Task: estimate the r²SCAN result for an O atom (bonded to 1 Ga and 3 Zn; 3.80 Å from the defect) at an O vacancy holding two H (charge 0; as two H on metals; the missing O was bonded to 1 In, 1 Ga and 1 Zn; nearest metals Zn at 2.6 Å, In at 2.6 Å, Ga at 2.7 Å, Zn at 2.9 Å and Zn at 3.2 Å) in amorphous InGaZnO4 with a low mass density of 5.53 g cm⁻³ (remark: not checked against measurements; a learned potential made the glass; with the core hole its sign may differ).
Answer: initial-state O 1s binding-energy shift (relative to its element's mean in the defect-free film) 0.88 eV and initial-state O 1s binding-energy shift (relative to the same atom without the defect) 0.36 eV

Q: What does r2SCAN+rVV10 give for the reaction pyridine → C5H4N* + H* (by C-H scission) on amorphous MoO3 with 4.1 OH/nm² (model of the native oxide on Mo) (1.46 nm² cell) (remark: a structure isn't fully relaxed; one patch of a glass that a learned potential made; other bonds change too)?
A: The length of the new H-O bond in the product is 0.97 Å and the length of the new C-O bond in the product is 1.32 Å.

Q: What does DD-PBE0 give for an interstitial O2 molecule in amorphous In-Ga oxide (In:Ga = 1:2) (at a site beside a void where it rests at charge 0 as a triplet O2 molecule, with O bonded to no metal, and O bonded to no metal, Fermi level at the conduction band minimum, against O2 gas) (remark: a learned potential made the glass; not checked against measurements, and a related check on crystals missed; without dispersion; one site in one model; includes a lasting rearrangement of the glass)?
A: The formation energy (charge -1) is 0.27 eV and the formation energy (charge -2) is -0.83 eV.

Task: estimate the r2SCAN+rVV10 result for the band of the Ga-O stretch of OH bonded to Ga (mixed with the antisymmetric Ga-O stretch of OH bonded to two Ga; the 2nd highest in wavenumber of 3 such; 2 modes per cell) on hydroxylated (010)-oriented β-Ga2O3 surface with 5.8 × 10¹⁴ terminal and 5.8 × 10¹⁴ bridging OH per cm² (1.4 nm² cell) (remark: not checked against measurements; noisy force constants; less sure, as it couples to atoms that were held).
Answer: infrared intensity (per cell, field normal to the surface) 46 km/mol

Task: estimate the one-shot HSE06 on r2SCAN+rVV10 orbitals and geometries result for a free-standing (010) film of 6 cation layers cut from antipolar orthorhombic (Pbca) ZrO2 (indexed on a 10.1 × 5.3 × 5.1 Å cell, at +3% biaxial strain, bare) (remark: not checked against measurements; it may have no barrier to the lower form; only metastable; the k-mesh can miss a band edge).
Answer: ionisation energy (mean of both faces) 8.92 eV, electron affinity (mean of both faces) 3.55 eV and calculated band gap (counting any surface states) 5.37 eV

Q: What does rev-vdW-DF2 give for RuH2(PF3)4/RuSi(110) (CsCl-type, Ru/Si-terminated) (remark: this method missed its lab check)?
A: The adsorption energy (negative if bound) is -0.84 eV and the formation energy (against Ru(s), HF(g), PH3(g) and H2(g)) is -8.57 eV.

Task: estimate the rev-vdW-DF2 result for the reaction Ni(CH2CHCH2)(Cp)* + H* → Ni(CH2CHCH2)* + CpH* on Ni(111) (remark: this method puts whole depositions too far uphill).
Answer: reaction energy (each species adsorbed separately) -0.85 eV

Q: What does r2SCAN+rVV10 give for a single Cu adatom supported on a WSe2 monolayer sheet?
A: The distance to the nearest Se atom (at the easiest hop's saddle) is 2.40 Å, the height above the clean surface's outermost atom (at the easiest hop's saddle) is 1.74 Å, the Bader charge (at the easiest hop's saddle) is 0.19 e and the magnitude of its Hirshfeld spin moment (at the easiest hop's saddle) is 0.47 μB.

Q: What does optB88-vdW//rev-vdW-DF2 give for SiOCH(CH2N(CH3)2)(CH3) at the Ni/Si-terminated NiSi(111) surface (remark: the same calculation in rev-vdW-DF2 missed its lab check)?
A: The formation energy (against CH4(g), NH3(g), H2O(g), SiH4(g) and H2(g)) is 1.92 eV.

Task: estimate the harmonic transition-state theory on rev-vdW-DF2 result for the reaction Al(CH3)3F* → Al(CH3)2F* + CH3* on Mo(111) (remark: this method missed its lab check on barriers; no saddle, as the path falls straight to the products).
Answer: log10 of the forward rate constant in s⁻¹ (200 °C) 12.3, log10 of the forward rate constant in s⁻¹ (300 °C) 12.3, log10 of the forward rate constant in s⁻¹ (400 °C) 12.4 and log10 of the backward rate constant in s⁻¹ (300 °C, per site at unit coverages) -2.0

Task: estimate the r2SCAN+rVV10 result for the reaction Si-H + HBr → Si-Br + H2 of one molecule with one Si-H bond in Si44N62H26 model of a-SiN:H with 20% hydrogen content (at one 1.47 Å bond picked as typical, with the attacked Si bonded to 1 H and 3 N, and the leaving H to 1 Si) (remark: this method missed its lab check on reaction energies; the glass is a bond-switching model).
Answer: reaction energy (from the free gas and the empty glass, with the by-product removed to the gas, negative if favourable) 0.30 eV

Q: What does r²SCAN give for missing oxygen atom in amorphous In-Ga oxide with an In-to-Ga atomic ratio of 3:1 (180-atom sample no. 5) (remark: a learned potential made the glass; not checked against measurements; corrected for the glass's own relaxation)?
A: The long-range migration barrier from the deepest site (charge +2) is 1.43 eV.

Task: estimate the rev-vdW-DF2 result for SiH3Cl* on Si-terminated CoSi2(111).
Answer: zero-point energy change on adsorption 0.02 eV, net Bader charge on the adsorbate -0.03 e, work function change on adsorption (one adsorbate per 1.12 nm²) -0.12 eV and highest harmonic wavenumber of the adsorbate 2189 cm-1

Q: What does r2SCAN+rVV10//rev-vdW-DF2 give for CH3C(C)O adsorbed on Ir(111) (remark: the same calculation in rev-vdW-DF2 missed its lab check)?
A: The formation energy (against CH4(g), H2O(g) and H2(g)) is 3.14 eV.

Task: estimate the one-shot HSE06 on r2SCAN+rVV10 orbitals and geometries result for a free-standing (101) film of 5 cation layers cut from tetragonal (P42/nmc) HfO2 (indexed on a 3.6 × 3.6 × 5.2 Å cell, with 3 HCl taken up on each face per 45 Å² cell) (remark: not checked against measurements; it may have no barrier to the lower form; some molecules are loosely bound and turn easily; sensitive to the arrangement of H; only metastable; the k-mesh can miss a band edge).
Answer: electron affinity (from the bulk band edge, mean of both faces) 2.88 eV

Task: estimate the PBEsol result for a supported Cu_6 cluster on bare RuAl(110) (unreacted with the surface) (remark: the same calculation in r2SCAN+rVV10 missed its lab check).
Answer: energy of the heaped or upright form less the flat-lying form 0.73 eV

Q: What does ωB97M-V//ωB97X-D3(BJ) give for gaseous ZnMe(O2CH) (name: (formato)(methyl)zinc)?
A: The change in the cation's energy on relaxing from the neutral's geometry is -0.61 eV.

Q: What does DD-PBE0 give for N_O in amorphous Ga-Zn oxide (Ga:Zn = 2:1) (at an O site originally bonded to Ga at 1.89 Å, Ga at 1.93 Å, Ga at 1.96 Å, Fermi level at the conduction band minimum, against ½N2 and ½O2) (remark: a learned potential made the glass; not checked against measurements, and a related check on crystals missed; one site in one model; includes a lasting rearrangement of the glass)?
A: The formation energy (charge +1) is 6.59 eV and the formation energy (charge -1) is 2.46 eV.

Task: estimate the DD-PBE0 + transition-state theory with r2SCAN prefactors result for oxygen vacancy point defect in non-crystalline In2O3 (180-atom sample no. 7) (remark: a learned potential made the glass; not checked against measurements; corrected for the glass's own relaxation).
Answer: activation energy of the defect's diffusivity (charge +2, 100 to 400 °C) 1.66 eV and log10 of the diffusivity's Arrhenius prefactor in cm²/s (charge +2, 100 to 400 °C) 0.4

Task: estimate the PBEsol result for NbBe2 in Fd-3m (r2SCAN structure).
Answer: ballistic conductance per area (across the (001) plane) 0.402 ×10¹⁵ S/m², ballistic conductance per area (across the (110) plane) 0.408 ×10¹⁵ S/m² and ballistic conductance per area (across the (111) plane) 0.412 ×10¹⁵ S/m²

Task: estimate the ωB97X-D3(BJ) result for the transition state of the gas-phase ligand exchange Pt(acac)2 + AlH3 → PtH(acac) + AlH2(acac) (singlet path; acac: acetylacetonate).
Answer: magnitude of the imaginary frequency 301 cm-1, Pt-Al distance (additional bond between the two reactants) 2.93 Å, Pt-Al Mayer bond order (additional bond between the two reactants) 0.14 and total Hirshfeld charge on the first reactant's atoms 0.28 e

Task: estimate the DD-r2SCAN result for a Zn substitutional on Si in sinoite (Si2N2O) (net spin 2 μB at charge 0 and 1 μB at charge -1, in a metastable form at charge -1).
Answer: mass-weighted displacement ΔQ between the charge states (0/-1) 1.47 amu^½ Å and largest displacement of an atom between the charge states (0/-1) 0.13 Å

Q: What does r2SCAN+rVV10 give for GaN in the NaCl (B1) structure with 6.25% silicon on the metal sites and compensating metal vacancies on 2.08% of them (stress-free, one quasi-random Ga44Si3N48 cell)?
A: The volume per cation site is 18.41 Å³.

Q: What does RPBE give for F at the coincidence interface of Cu(111) with bcc Ta(110) (one solute atom per 0.78 nm², matched at 14:10 surface cells, rotated by 10.2°, Ta strained by 3.1% and -2.7%) (remark: not checked against measurements; an idealized interface, with no sites tried inside the Ta)?
A: The segregation energy from a substitutional site in bulk Cu (negative if bound) (most stable site) is -1.51 eV.

Task: estimate the TASK on r2SCAN+rVV10 geometries result for an MFM capacitor at V = 0 (film: Pca21 Hf0.5Zr0.5O2 (111), both electrodes: Ru (0001)) (6 cation planes thick, ordered alloy, hcp Ru strained to fit the film, abrupt single-domain model, polarization counted from cubic fluorite, with 1/2 H added for each outermost cation at its top interface, at the bottom electrode) (remark: the same calculation in r2SCAN+rVV10 missed its lab check; includes any change in the interface's bonding).
Answer: change in the electron barrier on polarization switching (pointing away from the electrode minus toward it) -0.20 eV

Q: What does r2SCAN+rVV10 give for the initially bare MgO(100) surface at HF coverage of 2.8 nm⁻² (1.41 nm² cell) (remark: a rebuilt layer, which a real surface needn't reach)?
A: The shift of the vacuum level from the unmodified surface (against the potential deep in the slab) is 0.64 eV.

Q: What does r2SCAN+rVV10 give for a surface N atom (bonded to 3 Si, and to Zn of the adsorbate; 1.7 Å below the adsorbate-free surface's top heavy atom) beside reacted ZnEt2 (split into C2H5Zn (on N and Si) and C2H5 (on Si)) on bare β-Si3N4 (0001) surface (coverage 0.67 per nm²) (remark: the surface is metastable, as it has a lower form; other products may be lower)?
A: The shortest bond length N-Si is 1.75 Å, the longest bond length N-Si is 1.76 Å and the bond length N-Zn (to the adsorbate) is 2.27 Å.

Q: What does RPBE//rev-vdW-DF2 give for CH2CHCHCH2/Rh(211) (1.07 nm² cell)?
A: The mean adsorption energy per adsorbate (negative if bound) (0.9 per nm²) is -1.73 eV, the mean adsorption energy per adsorbate (negative if bound) (1.9 per nm²) is -1.71 eV, the mean adsorption energy per adsorbate (negative if bound) (2.8 per nm²) is -1.15 eV and the mean adsorption energy per adsorbate (negative if bound) (3.7 per nm²) is -0.67 eV.

Task: estimate the ωB97M-V//ωB97X-D3(BJ) result for the gas-phase dissociation Sb(iPr)Cl2⁺ → SbCl2 + iPr⁺ (remark: not checked against measurements).
Answer: dissociation energy at 0 K 0.79 eV

Q: What does r²SCAN give for OsSi (CsCl-type) (100) plane, Si-terminated, no roughness or adsorbates (primitive surface cell)?
A: The relaxation of the top interlayer spacing (negative if it contracts) is 1.8 %.

Task: estimate the rev-vdW-DF2//r2SCAN+rVV10 result for the reaction Hf(NEtMe)4 → Hf(NEtMe)3* + NEtMe* (Hf(NEtMe)4 = tetrakis(ethylmethylamido)hafnium) at a full inhibitor layer of pyridine (bound by pyridine → C5H4N* + ½ H2; 4.7 per nm²) on clean Cu(111) surface (1.48 nm² cell) (remark: not checked against measurements; a surface atom is drawn up, over an unknown barrier; from a constrained structure, not a true saddle).
Answer: transition-state energy (relative to the separated reactants) 2.86 eV, activation barrier (from the adsorbed state) 3.50 eV and shift of the transition-state energy by the inhibitor (inhibited less uninhibited surface, each at its best site) 3.73 eV

Task: estimate the r2SCAN+rVV10//rev-vdW-DF2 result for CCCC* → 2 C2* on the Si-terminated IrSi(011) surface (b < a < c) (remark: not checked against measurements).
Answer: reaction energy (each species adsorbed separately) 0.49 eV